First-principles data

Formula & Space group & Case & Method & Remark & Result \\
\hline
BaIn$_2$Mg$_2$Sr$_2$ & R$\bar{3}$m, no. 166 & (11$\bar{2}$0) facet, 7.8 Å film & SG4 & - & D(E) averaged from about 0.2 eV below to about 0.2 eV above E$_F$ 1.109 states/eV per atom \\
H$_4$HfS$_4$Zr & C2/m, no. 12 & - & DSH & - & calculated energy gap 2.5 eV \\
IrPd3 & I4/mmm & (100) surface, 7.8 Å film & DFT-r2SCAN & - & workfunction 5.2 eV \\
FeNi$_4$Pt$_4$ & I4/mmm, no. 139 & (110) facet, 11.1 Å film & DFT-HSE06 & doubtful: the cells may be in different spin or electronic states, so their differences needn't come from the stated change & workfunction 4.8 eV \\
Ag2Zn5Al & I4/mmm & neutral Ag vacancy, 32-atom cell & DFT-HSE06 & - & D(E) averaged from about 0.4 eV below to about 0.4 eV above E$_F$ 0.250 states/eV per atom \\
K$_2$O$_4$OsRb & I$\bar{4}$m2, no. 119 & (100) facet, 15.8 Å film & rMS-RPBEl & - & total magnetic moment per atom 0.1 μB per atom \\
D024 TiPd3 & P63/mmc & Pt substituting for Ti (site 1 of 2), 1 in 12 & optPBE-vdW & doubtful: it includes the strain energy of another functional's geometry & substitution energy E$_{sub}$ 2.3 eV \\
IO$_6$PbSc & P312, no. 149 & neutral hydrogen at an interstitial site, 27-atom cell & DFT-r2SCAN & - & greatest distance moved by any host atom 0.618 Å \\
cubic antiperovskite Ca$_3$GeO & Pm$\bar{3}$m, no. 221 & tungsten replacing calcium, 1 in 24 & r2SCAN+D3(BJ)-ATM & doubtful & substitution energy E$_{sub}$ 5.4 eV \\
Pt3Bi2Se2 & I213 & Te substituting for Se, 1 in 8 & DFT-PBEsol & - & substitution energy E$_{sub}$ 0.1 eV \\
Nb$_2$Te & P4/nmm, no. 129 & - & r2SCAN+D3(BJ) & - & unit cell dimension a 3.472 Å; c lattice constant 10.62 Å \\
MoIr2Co & Amm2 & - & DFT-HSE06 & - & D(E) averaged from about 0.4 eV below to about 0.4 eV above E$_F$ 0.388 states/eV per atom; spin polarization near the Fermi level 21.04 %; highest spin moment of any atom 1.995 μ_B \\
Pt$_2$SSe$_5$Ti & P3m1, no. 156 & neutral platinum vacancy (next to 6 Se), 36-atom cell & DFT-r2SCAN & - & D(E) averaged from about 0.4 eV below to about 0.4 eV above E$_F$ 0.258 states/eV per atom \\
Ca$_3$O$_6$Ru & R$\bar{3}$, no. 148 & - & MS-PBEl & - & calculated largest gap near E$_F$ 0.420 eV; calculated energy gap between occupied and unoccupied states 0.000 eV \\
ScCoPt2 & P4/mmm & - & optB88-vdW & - & D(E) averaged from about 0.4 eV below to about 0.4 eV above E$_F$ 0.914 states/eV per atom; spin polarization near the Fermi level -52.70 %; highest spin moment of any atom 1.419 μ_B \\
Nb5V & C2/m & (010) surface, 6.8 Å film & DFT-r2SCAN & doubtful & D(E) averaged from about 0.2 eV below to about 0.2 eV above E$_F$ 1.234 states/eV per atom \\